DFT results

Within rev-vdW-DF2, CH$_{3}$CHCH$_{2}$ adsorbate on Ni$_{2}$Al$_{3}$(10$\bar{1}$1), Al-terminated is found to have a shortest adsorbate-to-substrate C–Al bond distance of 2.02 angstrom, a length of the longest C-H bond within the adsorbed species of 1.11 angstrom and a max. C-C bond length (adsorbate) of 1.54 angstrom.